Calculated properties

When Al2Tl2TeSe3 in P3m1 is calculated with PBEsol, the heat of formation is -0.57 eV/atom. We ran HSE06 on wurtzite cadmium selenide in P6$_{3}$mc (-1% (10$\bar{1}$0) biaxial strain) and found that its unit-cell edge length c is 7.017 Å, its crystal density is 5.531 g cm⁻³, its mean nearest-neighbour distance is 2.651 Å, its minimum distance from Cd to its nearest neighbors is 2.651 Å, its longest Cd–X distance (X = first-shell neighbor) is 2.656 Å and its out-of-plane strain normal to (10$\bar{1}$0) is 1.058 %. When unstrained CdSe (P63mc) is measured, the density is 5.66 g/cm³. When unstrained CdSe (wurtzite, P63mc) is measured, a = 4.3, c = 7.007 Å. We ran r2SCAN on Zn$_{3}$Pt$_{3}$Zr$_{2}$Hf in Amm2 and found that its average distance between Hf and its 11 nearest neighbours is 2.928 Å. When Hf2B3C in Imm2 is calculated with LDA, the heat of formation is -0.76 eV/atom.